First-principles data

- Nb3Te2 [I4/mmm]: r2SCAN meta-GGA highest phonon energy 33 meV